Computed values

r2SCAN on rescaled PBEsol geometries gives (0001) cleavage through a layer of substitutional Sb on Co sites in Co (P6$_3$/mmc) (4.78 Sb per nm² or 1 per 4 primitive cells of the plane, neutral cell, cut between atomic planes 1.98 Å apart) (remark: the same calculation in PBEsol missed its lab check) a relaxed ΔW$_{sep}$ per Sb atom (bulk-to-surface E$_{seg}$, negative if embrittling) of -2.58 eV and a relative change in relaxed work of separation with respect to the pure crystal of -44.6 %.
PBEsol on rescaled r2SCAN geometries predicts that (111) cleavage through a layer of substitutional Sb on Al sites in Al (Fm$\bar{3}$m) (3.63 Sb per nm² or 1 per 4 primitive cells of the plane, neutral cell, cut between atomic planes 2.30 Å apart) (remark: the same calculation in r2SCAN missed its lab check) has a relaxed ΔW$_{sep}$ per Sb atom (bulk-to-surface E$_{seg}$, negative if embrittling) of -1.11 eV and a relative change in relaxed work of separation with respect to the pure crystal of -32.6 %.
RPBE on rescaled r2SCAN geometries gives cleavage through a sheet of Sb on Cu sites in the (100) plane of Cu (Fm-3m) (3.92 Sb per nm² or 1 per 4 primitive cells of the plane, neutral cell, cut between atomic planes 1.79 Å apart) (remark: the same calculation in r2SCAN missed its lab check) a relaxed ΔW$_{sep}$ per Sb atom (bulk-to-surface E$_{seg}$, negative if embrittling) of -1.52 eV and a relative change in relaxed work of separation with respect to the pure crystal of -36.2 %.